DFT-PBEsol predicts that the (010) surface of K2PbSn2Se4 (C2/m) (4.2 Å film) has a surface energy of 0.27 J/m².

DFT-PBEsol predicts that the (001) surface of PdAu2In6 (Immm) (20.6 Å film) has a density of states within about 0.2 eV of the Fermi level of 0.419 states/eV per atom.

hybrid DFT (HSE06) predicts that a sheet of ZnPS3 has an electron affinity of 2.90 eV.

DFT-PBEsol gives a (010) slab of iron cobalt silicide (FeCoSi) (Pnma, #62) (7.4 Å thick) a mean distance to the nearest neighbour of 2.314 Å, a distance between the film's outermost nuclei of 5.967 Å and a shortest distance between two atoms of 2.222 Å.